First-principles data

Q: What does RPA, on RPBE's structures give for the (001) surface of BaRuP (P4/nmm)?
A: The E_ads^RPA(CO) is -0.65 eV.

Task: estimate the RPA, on RPBE's structures result for a BaAg3Cd2(10-11) slab (No. 191) (remark: relaxed again to a volume 9% larger than its try's).
Answer: E_ads^RPA(CO) -0.16 eV

Task: estimate the RPA, on RPBE's structures result for a praseodymium disilicide(112) slab (No. 141).
Answer: E_ads^RPA(CO) -0.37 eV

Q: What does RPA, on RPBE's structures give for a Hf2Rh6H(111) slab (No. 225)?
A: The E_ads^RPA(CO) is -1.84 eV.